Calculated properties

Crystal & Space group & System & Theory & Remark & Electron effective mass [m0] & observed \\
\hline
In₂Al₃P₄Sb & #44 & - & MS2 & doubtful & 0.35 & - \\
SrO & Pm-3m & - & LDA & - & 0.47 & SrO (Fm-3m): electron mass 0.77 m_e (polaron, Hall mobility) \\
InGaO₃ & #169 & -2% uniaxial strain along [0001] & PBEsol & - & 0.32 & - \\
C₃₂H₂₂CuN₈O₄S₄ & #1 & at 2 GPa & AK13 & doubtful & 3.37 & - \\
ScCsTe₂O₈ & #164 & on the lattice of ScCsSe2O8 & GAM & - & 0.55 & - \\
Cd3Zn2Te4Se & Cm & at 3 GPa & r2SCAN & - & 0.11 & - \\
In7Te10 & R32 & at 3 GPa & r2SCAN & - & 0.40 & - \\
SrB2PtO6 & R-3 & -3.6% biaxial strain in the (0001) plane, other dimensions held & HSE06 & - & 1.73 & - \\
K4CdAs2 & R-3m & - & BLYP+D3(BJ) & - & 0.25 & - \\
KB2AsO6 & R-3 & - & r2SCAN & - & 1.02 & - \\
C₉H₉NO₂ & #2 & +2.4% biaxial strain in the (001) plane & r2SCAN+D3(BJ) & doubtful & 1.55 & - \\
PdO₂F₂ & #2 & - & rev-vdW-DF2 & - & 2.12 & - \\
face-centered cubic Ar & - & at 3 GPa & r2SCAN & - & 0.50 & Ar (solid, Fm-3m) at ambient pressure: electron mass 0.45 m_e (from Wannier series of methyl iodide impurity, impurity absorption spectra) \\
CsInBr₃ & #148 & - & PBEsol & - & 0.23 & - \\
Cd₅BeS₃Se₃ & #156 & - & MS1 & - & 0.15 & - \\
β-O & R-3m & - & LDA+SOC & doubtful & 3.89 & - \\